DFT results

Be₃P₂ (beryllium phosphide) (space group P4̄m2, No. 115) by r²SCAN+rVV10 → calculated density 2.27 g/cc, ΔE vs. competing phases 7 meV/atom, energy of cohesion 4.07 eV atom⁻¹ [experiment: Be3P2 (cubic, anti-Mn2O3 type, Ia-3): density = 2.25 g/cm³ (298 K)]
Y4N2SeS2 (space group C2/m) by DFT (r2SCAN) → calculated density 4.44 g/cc, ΔE vs. competing phases 19 meV/atom, energy of cohesion 6.01 eV atom⁻¹
palladium aluminum silicide (Pd₂Al₂Si) (space group P3̄m1, No. 164) by DFT (r2SCAN) → calculated density 6.30 g/cc, ΔE vs. competing phases 147 meV/atom, energy of cohesion 4.60 eV atom⁻¹, density of states at the Fermi level 0.22 per eV per atom
lutetium iridium boride (LuIr₂B₂) (space group Fddd, No. 70) by DFT (r2SCAN) → calculated density 13.54 g/cc, energy of cohesion 6.98 eV atom⁻¹, density of states at the Fermi level 0.36 per eV per atom
yttrium hafnium nitride (YHf₄N₅) (space group P6₃/mmc, No. 194) by DFT (r2SCAN) → calculated density 11.86 g/cc, ΔE vs. competing phases 92 meV/atom, energy of cohesion 7.20 eV atom⁻¹, density of states at the Fermi level 0.10 per eV per atom
Mg-In compound Mg₅In (space group R3, No. 146) by DFT (r2SCAN) → calculated density 2.81 g/cc, ΔE vs. competing phases 54 meV/atom, energy of cohesion 1.85 eV atom⁻¹, density of states at the Fermi level 0.39 per eV per atom
KCaI₃ (potassium calcium iodide) (space group Cmcm, No. 63) by r²SCAN+rVV10 → calculated density 3.88 g/cc, ΔE vs. competing phases -10 meV/atom, energy of cohesion 3.30 eV atom⁻¹ [experiment: density = 3.81 g/cm³]
radium scandium protactinium oxide (Ra₂ScPaO₆) (space group Fm3̄m, No. 225) by DFT (PBE) → calculated density 8.35 g/cc
thallium cobalt iodide (Tl₂CoI₄) (space group P2₁, No. 4) by r²SCAN+U+rVV10 → calculated density 5.97 g/cc, ΔE vs. competing phases -4 meV/atom
NaYb(CO₃)₂ (space group R3̄, No. 148) by DFT (r2SCAN) → calculated density 4.45 g/cc, energy of cohesion 5.70 eV atom⁻¹
HfOS (hafnium oxysulfide) (space group P3m1, No. 156) by r²SCAN+rVV10 → calculated density 7.44 g/cc, ΔE vs. competing phases 225 meV/atom, energy of cohesion 6.83 eV atom⁻¹
La2Hg3Ga (space group P6/mmm) by DFT (r2SCAN) → calculated density 10.09 g/cc, ΔE vs. competing phases 41 meV/atom, energy of cohesion 2.62 eV atom⁻¹, density of states at the Fermi level 0.64 per eV per atom